First-principles data

- hexagonal K2AuNbO4 (No. 187): PBEsol volume 17 Å³/atom
- MgNiFe4O8 (R3m), +3.38% shear strain between [11-20] and [0001]: PET-OMat-S (machine-learned potential) energy relative to the unstrained cell 2.154 meV/atom, shear stress 1.873 GPa
- orthorhombic Li8PbGeO8 (No. 38): PBE theoretical smallest direct gap 1.933 eV
- CuPt-ordered In0.5Ga0.5Sb (No. 160), [11-20] axis strained uniaxially by +2%: r2SCAN (remark: doubtful: it includes the strain energy of another functional's geometry) energy relative to the unstrained cell 1.347 meV/atom
- AlPb2TaO6 (Pmm2): HSEsol theoretical smallest direct gap 2.506 eV
- orthorhombic InGaAlSb3 (No. 44), +2% biaxial strain in (100), no Poisson relaxation: PET-OMat-S (machine-learned potential) (remark: without LO-TO splitting) top optical phonon 294 cm-1
- tetragonal CaTiO3 (I4/mcm), on the lattice of SrTiO3: HSE06 theoretical band gap 3.6 eV; vs observed: unstrained CaTiO3 (perovskite, Pnma): band gap = 3.5 eV (approximate)
- rhombohedral MoAsF (No. 160), +2.25% axial strain along [1-100] at fixed cross-section: r2SCAN (remark: doubtful) hole mass (harmonic mean over directions) 1.572 m_e
- hexagonal AuNiSn2 (No. 187): LDA density of states within about 0.2 eV of the Fermi level 0.430 states/eV per atom
- rhombohedral Co3PtGeSi3 (No. 146), +0.75% (11-20) biaxial strain: PET-OMat-S (machine-learned potential) energy relative to the unstrained cell 1.163 meV/atom, mean in-plane stress, positive in tension 2.087 GPa
- trigonal ordered W0.5Mo0.5Se2 (No. 164), [11-20] axis strained uniaxially by -1.5%: PBE+D3(BJ) mean transverse strain 0.263 %
- B2 caesium bromide: SevenNet-0 (machine-learned potential) longitudinal speed of sound in a polycrystal 2.213 km/s, transverse speed of sound in a polycrystal 1.210 km/s, elastic Debye temperature 115.1 K; vs observed: longitudinal speed of sound = 2.491 km/s (CsCl type, single crystal, 286 K, Hill average of single-crystal constants, ultrasonic pulse), transverse speed of sound = 1.393 km/s (CsCl structure, polycrystal, derived from elastic constants and density, VRH average), Debye temperature = 136 K (from elastic constants)